The reaction SiCl2(g) + H* → SiHCl2* (insertion in a surface bond) at a surface Si atom on H-covered Si(111) (1.15 nm² cell) was studied in HSE06-D3(BJ)//r²SCAN+rVV10 (remark: not checked against measurements), where its activation energy with respect to the adsorbed reactant equals 0.42 eV, its energy of the transition state above the separated reactants equals -0.14 eV, its reverse barrier equals 1.96 eV and its Ea,overall (largest energy increase from any state to a later one) equals 0.42 eV.